Calculated properties

Calculations on the N adatom on H-terminated Ge(111), each top Ge atom bearing one H (coverage 0.80 per nm², reacted: NH (with H from the surface, on Ge)) with RPBE-D3//r2SCAN+rVV10 (remark: not checked against measurements; other products may be lower) yield an adsorption energy of the reacted state relative to the gas-phase molecule (negative if exothermic) of -3.36 eV.

With ωB97M-V/C-PCM//B3LYP-D4, we obtain for the aqueous cleavage of the Ge-O bond of Ge(GeH3)3-OGeH3 (a cluster model of germanium's native oxide) by F⁻ (extra explicit waters: 3, etchant: 1 M, mechanism: associative) (remark: this method missed its lab check) a ΔG of the reactant complex vs. separated reactants (25 °C) of 39.8 kJ/mol, a ΔG of the adduct intermediate with respect to the separate reactants at 25 °C of 38.1 kJ/mol and a Gibbs free energy change from the separated reactants to the product complex at 25 °C of 49.4 kJ/mol.

With HSE06-D3(BJ)//r2SCAN+rVV10, we obtain for the etch step (*O)3SiF + HF(g) → (*O)2SiF2 + *OH (HF breaking the Si-O back bond) on α-cristobalite SiO2(101) with 4.9 NH2 per 100 Å² (1.63 nm² slab model) (remark: r2SCAN+rVV10 missed its lab check on barriers; the surface is metastable, as it has a lower form) an activation energy from the adsorbed state of 1.53 eV, a barrier height relative to the separated reactants of 0.90 eV and an Ea (reverse) of 0.68 eV.

Calculations on a surface Cu atom (bonded to 8 Cu, and to 2 O of the adsorbate; level with the adsorbate-free surface's top heavy atom) beside reacted H2O2 (split into 2 × OH (on Cu)) on bare Cu(100) (coverage 0.99 per nm²) with PBEsol ΔSCF on r2SCAN+rVV10 geometries (remark: other products may be lower) yield a binding energy of the Cu 2p3/2 photoemission line (zero at the Fermi level, calibrated using one measured line) of 932.31 eV and a Cu 2p3/2 CLS relative to the substrate component of -0.50 eV.

Calculations on the reaction N-H* + GeMe4 → N-GeMe3* + CH4 (first ligand exchange) on β-Si3N4(0001) (NH2: 6.0/nm², NH: 6.0/nm²) (lateral cell size 1.50 nm²) with rev-vdW-DF2//r2SCAN+rVV10 (remark: r2SCAN+rVV10 missed its lab check on barriers) yield an activation energy from the adsorbed state of 2.44 eV, an ETS relative to the separated reactants of 2.06 eV, a backward activation energy from the adsorbed product complex of 2.74 eV and an overall activation energy (maximum energy increase from any state to any later state, including desorption) of 2.44 eV.

Calculations on the gas-phase dissociative ionization e⁻ + ScH(NEtMe)2 → Sc(NEtMe)2⁺ (rearranged) + H + 2 e⁻ with ωB97M-V//ωB97X-D3(BJ) (remark: not checked against measurements) yield a thermochemical reaction threshold ΔE(0 K) of 8.04 eV.

With r²SCAN, we obtain for an O atom (bonded to 3 In and 1 Zn; 3.38 Å from the defect) at interstitial H (charge +1; as a hydroxyl; nearest metals Zn at 2.5 Å, In at 2.6 Å, In at 2.7 Å, In at 3.1 Å and Zn at 3.1 Å) in non-crystalline In-Zn oxide of metal composition In:Zn = 2:1 (remark: such values missed their lab check; a learned potential made the glass; includes a lasting rearrangement of the glass) an oxygen-17 quadrupolar coupling C_Q of 2.76 MHz and an EFG asymmetry parameter η of 0.85.

With r²SCAN, we obtain for Ga at the As site near the cation-terminated In0.5Ga0.5As(001) interface with Al2O3 on top (In0.5Ga0.5As side of interface 2 between the lower cation-terminated In0.5Ga0.5As(001) surface and Al2O3, depth 0.7 Å, site bonded to 2 Ga and 2 In) (remark: one site in one model; one charge is only metastable; its depth differs with its charge; the same calculation in HSE06 missed its lab check) a -1/-2 trap level above the In0.5Ga0.5As valence band edge of 0.55 eV.

With r2SCAN on HSE06 geometries, we obtain for interstitial Rh in monoclinic HfO2 (P21/c) (charge +2, spin 1/2, about Ci symmetry, nucleus: O with 4 Hf at 2.18 to 2.28 Å, 2.61 Å from the atom with the most spin, mean of 2 alike) (remark: the sign means little, as η is near 1) an eQV_zz/h at the ¹⁷O nucleus of -1.82 MHz.

With TASK, we obtain for an O vacancy with added OH near the interface of nitrided SiO2 on the polar faces of 4H-SiC (interface 1, 4H-SiC(0001) (Si face) against nitrided a-SiO2, site 0.9 Å into the SiO2) (remark: one site in one model; a lower structure may be missing; the same calculation in HSE06 missed its lab check) a position of the +1/-1 charge transition level relative to the valence-band maximum of 4H-SiC of 2.66 eV.

With BEEF-vdW + harmonic transition-state theory on rescaled rev-vdW-DF2 geometries and vibrations, we obtain for inward diffusion of N at the Rh(100) surface (the most weakly bound atom of an adsorbed layer of 5.2 N atoms/nm² (3 per cell), with the others left on the surface, from its most stable site up to 2.15 Å deep to that 2.15 to 4.3 Å deep) (remark: not checked against measurements) a lg(k/s⁻¹) at 200 °C of -6.2, a lg(k/s⁻¹) at 300 °C of -2.9 and a lg(k/s⁻¹) at 400 °C of -0.5.

Calculations on an O atom (of a hydroxyl; neighbours Ga at 2.04 Å (which has 5 O), Zn at 2.19 Å (5 O), In at 2.21 Å (7 O); H at 0.974 Å; 0.97 Å from the defect) at interstitial H (charge +1; as a hydroxyl; nearest metals Zn at 2.3 Å, Ga at 2.4 Å, In at 2.6 Å, Ga at 3.0 Å and In at 3.0 Å) in amorphous In-Ga-Zn-O (In:Ga:Zn = 3:2:1) with r2SCAN ΔSCF (remark: a learned potential made the glass; without the cell's charged background, about 0.2 eV higher per unit of positive charge) yield an O 1s XPS binding energy shift vs. the mean over O atoms in the defect-free film of 1.53 eV.